Calculations on Ba₃Pt₄Sb₄ (space group Immm) with r²SCAN+rVV10 yield an ε2 at 0.5 eV excluding the intraband (Drude) term of 37, an ε2 at 0.75 eV excluding the intraband (Drude) term of 27, an ε2 at 1 eV excluding the intraband (Drude) term of 25, an ε2 at 1.25 eV excluding the intraband (Drude) term of 24, an ε2 at 1.5 eV excluding the intraband (Drude) term of 19 and an ε2 at 2 eV excluding the intraband (Drude) term of 13.

Calculations on Rb₂NaFeO₄ (space group C2) with r²SCAN+U yield an effective hole mass along the ab-plane normal of 2.1 m₀ and an effective mass of holes in the b direction of 10 m₀.

With r2SCAN, we obtain for Ti4Mn3Co (space group Pmmm) an unscreened Drude plasma energy of 4.66 eV, a smallest principal value of unscreened ħω_p of 4.07 eV, an energy of the lowest plasmon mode of 15.72 eV, a solar absorptance of an opaque sample of 44 %, a VLT (10 nm film) of 25 % and a hyperbolic window width of 0.00 eV.

Calculations on Nb₂Rh₂In (space group P4/mbm) with r2SCAN yield a ⟨V_Bader⟩(Nb) of 14.1 Å³, a ⟨V_Bader⟩(Rh) of 18.7 Å³ and a ⟨V_Bader⟩(In) of 20.1 Å³.